r2SCAN gives defect complex of an oxygen vacancy and an added fluorine atom near the a-HfO₂/a-SiO₂ heterointerface (at a depth of 2.0 Å in amorphous HfO₂ from interface 1) (remark: one site in one model; shallow levels aren't counted) a charge state stable throughout the band gap of amorphous HfO₂ of 1 e.